Calculated properties

PBE gives Mg2SnS3 in Immm a heat of formation of -1.01 eV/atom.

PBEsol predicts that LiAsF6 in R-3 (-2% uniaxial strain along [11-20]) has an E_strain of 0.585 meV/atom and a stress along the uniaxial loading direction (positive for tension) of -0.605 GPa.

r²SCAN predicts that SrCr7O12 in Im-3 has a net magnetic moment μ of 1.00 Bohr magnetons per atom.

PET-OMAD-S (machine-learned potential) gives TiSnS4 in Imma (-1% uniaxial strain along [100]) a cell volume per atom of 20.9 Å³ per atom.